Computed values

- scheelite-type YVO4 [I41/a], (001) surface, ending in 2 O over YV, from the bulk band edges: hybrid DFT (HSE06) ionization potential (IP) 8.32 eV